clean NiSi(010) surface (indexed in Pnma with b as the shortest axis), surface Ni atom (bonded to 4 Si, and to Cl of the adsorbate; 0.2 Å above the adsorbate-free surface's top heavy atom) beside reacted WCl6 (split into Cl4W (on Ni and Si) and 2 × Cl (on Si)), coverage 0.89 per nm²
functional: r²SCAN+rVV10
remark: the thin slab distorts; the surface is metastable, as it has a lower form; other products may be lower
minimum Ni–Si bond length: 2.25 Å
longest Ni–Si bond length: 2.37 Å
bond length between surface Ni and adsorbate Cl: 2.30 Å